Calculated properties

Within optB88-vdW, NiRh2Zn3 (space group P4/mmm) is found to have a V/N of 13.2 Å3/atom. Within rVV10, ClGeH3 (space group Cmc21) (at 1.5 GPa) is found to have a V/N of 14.0 Å3/atom. FeLiO6SnZr (space group R3) was studied in rigid-ion Morse (force field) (remark: not the ground state), where its G_Hill equals 75.00 GPa, its Young's modulus (Voigt–Reuss–Hill average) equals 194.2 GPa, its elastic stiffness coefficient c11 equals 291.9 GPa, its elastic stiffness coefficient c12 equals 118.3 GPa, its elastic stiffness coefficient c13 equals 94.33 GPa and its elastic stiffness coefficient c33 equals 234.0 GPa. Within HSE06, InMg2 (space group Immm) is found to have a compression modulus of 42 GPa. Ni3Pt2 (space group R-3m) was studied in PBEsol, where its density of states within about 0.2 eV of the Fermi energy equals 1.524 states/eV per atom, its spin polarization around the Fermi energy equals -70.96 % and its maximum site-projected spin moment equals 0.764 μ_B. Hf3NZr (space group Pm-3m) was studied in PET-OMAD-S (machine-learned potential), where its compression modulus equals 136 GPa. Within CAM-B3LYP, BS (space group P-3m1) is found to have a calculated minimum vertical band gap of 7.572 eV. Within PBEsol, K2MgSnTe4 (space group I-42m) is found to have a compression modulus of 19 GPa. F14NbSr2Ta (space group Pm) ((001) plane strained biaxially by +1.5%, remaining dimensions unchanged) was studied in PBEsol, where its calculated minimum vertical band gap equals 4.972 eV. GeW (space group P213) (-4.5% uniaxial strain parallel to [111]) was studied in HSEsol (remark: without LO-TO splitting), where its top zone-centre optical mode equals 335 cm⁻¹. NaCd2InSe2S2 (space group Fmm2) was studied in HSE06, where its V/N equals 27.9 Å3/atom. Within r2SCAN, GaIn2P3 (space group I-4m2) (under biaxial strain of -2.25% in the (001) plane) is found to have a frequency of the lowest Γ-point optical mode (negative values denote imaginary frequencies) of 65.43 cm⁻¹, an average κL at 300 K of 43.02 W/m-K, a lattice contribution to the thermal conductivity normal to the c axis at 300 K of 47.19 W/m-K and an average κL at 300 K (isotopically pure) of 44.15 W/m-K. Ba2FeGa (space group R3m) was studied in MACE-MPA-0 (machine-learned potential), where its G_Hill equals 8.08 GPa, its Young's modulus (Voigt–Reuss–Hill average) equals 20.82 GPa, its elastic stiffness coefficient c11 equals 35.30 GPa, its elastic stiffness coefficient c12 equals 12.92 GPa, its elastic stiffness coefficient c13 equals 7.40 GPa and its elastic stiffness coefficient c33 equals 24.63 GPa. Within PBEsol, MoTaWZr (space group P4mm) is found to have an electrical resistivity at 300 K of 14.0 uOhm cm. AlCo4Nb (space group F-43m) (-1.5% uniaxial strain parallel to [001]) was studied in WC, where its density of states within about 0.2 eV of the Fermi energy equals 1.236 states/eV per atom. Within M06-SX, Mg2O4Si (space group I-42d) is found to have a calculated band gap Eg of 6.80 eV. Experimentally, Mg2O4Si (forsterite, Pnma) has a band gap of 8.7 eV (300 K, normal-incidence specular reflectance). ReIr5 (space group Cmmm) (+1.5% biaxial strain in the (001) plane) was studied in PBEsol (remark: without LO-TO splitting), where its top zone-centre optical mode equals 197 cm⁻¹. Within DD-PBE0, HfGe2TiO8 (space group Cmmm) is found to have a calculated minimum vertical band gap of 3.222 eV. GaInS2 (space group Pmn21) (-2.4% uniaxial strain parallel to [010]) was studied in PET-OMat-S (machine-learned potential) (remark: doubtful: it relaxed to a cell whose proportions differ from the given one's by over 8%), where its average κL at 300 K equals 6.222 W/m-K and its average κL at 300 K (isotopically pure) equals 6.247 W/m-K. Within PBEsol, La2NiGa (space group P4/mmm) is found to have an E_form of -0.36 eV per atom. Within PBEsol, TiPdTe4 (space group P-3m1) is found to have a compression modulus of 47 GPa. As2BaO11Sb2 (space group R-3m) was studied in r2SCAN+D3(BJ), where its E_form equals -1.66 eV per atom. As2BeMgP2Sn2 (space group P1) was studied in PBEsol, where its E_form equals -0.22 eV per atom. MoRu2Si4Ti (space group Pm) was studied in PBEsol, where its V/N equals 13.5 Å3/atom.